Calculated properties

At the CCSD(T)//ωB97X-D3(BJ) level, gaseous RuEt(CO) (name: carbonyl(ethyl)ruthenium) (remark: not checked against measurements; a ground state's spin is unsure) shows an adiabatic ionisation energy to the rearranged cation of 6.90 eV, an adiabatic EA of 1.16 eV and a first VDE of the corresponding monoanion of 1.16 eV.
According to PBE0-D3(BJ)//ωB97X-D3(BJ), gaseous Zn(OtBu) (name: (tert-butoxo)zinc) (remark: not checked against measurements; the ion is at best metastable) has an adiabatic ionization potential of 7.97 eV.
At the r2SCAN-D4//ωB97X-D3(BJ) level, gaseous S3 (name: trisulfur) (remark: not checked against measurements) shows an adiabatic ionisation energy to the rearranged cation of 9.26 eV, a VEA of 2.26 eV and a first VDE of the corresponding monoanion of 2.52 eV.
At the r2SCAN-D4//ωB97X-D3(BJ) level, gaseous Mo(CO)4(N2) (name: tetracarbonyl(dinitrogen)molybdenum) (remark: not checked against measurements) shows an adiabatic ionization potential of 8.32 eV, a VEA of 1.74 eV, an adiabatic EA of 2.01 eV and a first VDE of the corresponding monoanion of 2.09 eV.
At the B2GP-PLYP-D3(BJ)//ωB97X-D3(BJ) level, gaseous PH2I (name: iodophosphine) (remark: not checked against measurements) shows an adiabatic ionization potential of 9.13 eV, a VEA of 0.02 eV, an adiabatic EA of 1.18 eV and a first VDE of the corresponding monoanion of 2.25 eV.
At the ωB97M-V//ωB97X-D3(BJ) level, gaseous W(CO)2(PH3) (name: dicarbonyl(phosphine)tungsten) (remark: not checked against measurements; a ground state's spin is unsure) shows an adiabatic ionization potential of 6.86 eV.
According to B2GP-PLYP-D3(BJ)//ωB97X-D3(BJ), gaseous VO(OiPr)3 (name: triisopropoxooxovanadium) (remark: not checked against measurements) has an adiabatic ionization potential of 8.97 eV, a VEA of -0.38 eV, an adiabatic EA of 0.87 eV and a first VDE of the corresponding monoanion of 1.67 eV.
At the ωB97M-V//ωB97X-D3(BJ) level, gaseous ClO (name: chlorine monoxide) shows an adiabatic ionization potential of 10.82 eV and an adiabatic EA of 2.19 eV.
At the ωB97M-V//ωB97X-D3(BJ) level, gaseous C2H3Cl4Si2 (SMILES Cl[Si]1(Cl)[CH][Si](Cl)(Cl)C1) (remark: not checked against measurements) shows an adiabatic ionisation energy to the rearranged cation of 8.38 eV.
At the CCSD(T)//ωB97X-D3(BJ) level, gaseous AlBr2 (name: aluminium dibromide) shows an adiabatic ionization potential of 7.55 eV.
At the B2GP-PLYP-D3(BJ)//ωB97X-D3(BJ) level, gaseous CuCl(PH3) (name: chloro(phosphine)copper) (remark: not checked against measurements; the double hybrid and the other functionals disagree; an electronic state is unsure) shows an adiabatic ionization potential of 10.22 eV.
According to PBE0-D3(BJ)//ωB97X-D3(BJ), gaseous CH2FCHF (name: 1,2-difluoroethyl radical) has an adiabatic ionization potential of 8.52 eV.
At the B2GP-PLYP-D3(BJ)//ωB97X-D3(BJ) level, gaseous MnBr(CO)3 (name: bromotricarbonylmanganese) (remark: not checked against measurements) shows an adiabatic ionization potential of 7.68 eV.
At the r2SCAN-D4//ωB97X-D3(BJ) level, gaseous BCl3 (name: boron trichloride) shows an adiabatic ionization potential of 11.13 eV.
According to B2GP-PLYP-D3(BJ)//ωB97X-D3(BJ), gaseous HCl (name: hydrogen chloride) (remark: not checked against measurements) has an adiabatic ionization potential of 12.58 eV.
At the r2SCAN-D4//ωB97X-D3(BJ) level, gaseous BEt2Cl (name: chlorodiethylborane) shows an adiabatic ionization potential of 9.22 eV.
At the ωB97M-V//ωB97X-D3(BJ) level, gaseous BiH2 (name: bismuth dihydride) shows an adiabatic ionization potential of 8.17 eV.
At the ωB97M-V//ωB97X-D3(BJ) level, gaseous ReO3Me (name: methyltrioxorhenium) (remark: not checked against measurements) shows an adiabatic ionisation energy to the rearranged cation of 10.22 eV, a VEA of 1.14 eV and an adiabatic EA of 1.46 eV.
At the ωB97M-V//ωB97X-D3(BJ) level, gaseous GaF2(NHMe2) (name: (dimethylamine)difluorogallium) (remark: not checked against measurements) shows an adiabatic ionization potential of 6.80 eV.
At the B2GP-PLYP-D3(BJ)//ωB97X-D3(BJ) level, gaseous Co(CO)2(NO)(CNMe) (name: dicarbonyl(methyl isocyanide)(nitrosyl)cobalt) (remark: not checked against measurements) shows an adiabatic ionization potential of 6.87 eV, an adiabatic EA of 0.13 eV and a first VDE of the corresponding monoanion of 0.87 eV.
At the r2SCAN-D4//ωB97X-D3(BJ) level, gaseous PdF4 (name: palladium tetrafluoride) (remark: not checked against measurements; a ground state's spin is unsure) shows an AIE (cation is a loosely bound fragment complex) of 13.96 eV.
According to ωB97M-V//ωB97X-D3(BJ), gaseous SF3Br (name: bromotrifluorosulfur) has an adiabatic ionization potential of 9.62 eV.
According to r2SCAN-D4//ωB97X-D3(BJ), gaseous BHCl (name: chlorohydridoboron) has an adiabatic ionization potential of 7.76 eV.
At the ωB97M-V//ωB97X-D3(BJ) level, gaseous GaCl2(thf) (name: dichloro(tetrahydrofuran)gallium) (remark: not checked against measurements) shows an adiabatic ionization potential of 6.31 eV.